1. diamond cubic Si (Fd-3m), (Ga_Si + Fᵢ) complex, charge 0, C1 symmetry, atom: the defect's F, with 1 Si and 1 Ga as neighbours: r2SCAN Einstein frequency along the stiffest axis (all other atoms fixed) 640 cm⁻¹, ν̃_E (intermediate-stiffness axis, all other atoms fixed) 146 cm⁻¹, Einstein wavenumber along the softest principal axis (all other atoms fixed) 100 cm⁻¹
2. α-quartz SiO₂, (F_O + Hᵢ) complex, charge 0, C1 symmetry, atom: the defect's F, with 1 Si as neighbours: r2SCAN Einstein frequency along the stiffest axis (all other atoms fixed) 711 cm⁻¹, ν̃_E (intermediate-stiffness axis, all other atoms fixed) 242 cm⁻¹, Einstein wavenumber along the softest principal axis (all other atoms fixed) 228 cm⁻¹